DFT (LDA) gives tetragonal gallium aluminum phosphide GaAlP$_2$ (space group P-4m2, #115) (uniaxially strained by +0.75% along [100]) a volume of 20.2 Å³/atom.